| Crystal | Case | Method | Distance from N to its nearest bonded Al neighbour [angstrom] | Longest N–Al bond length [angstrom] | d(N–Hf_ads) [angstrom] |
|---|---|---|---|---|---|
| pristine AlN (10-10) facet | surface N atom (bonded to 3 Al, and to Hf of the adsorbate; level with the adsorbate-free surface's top heavy atom; one of 2 alike) beside intact adsorbed HfCl4, coverage 1.08 × 10¹⁴ cm⁻² | r2SCAN+rVV10 | 1.88 | 1.94 | 2.08 |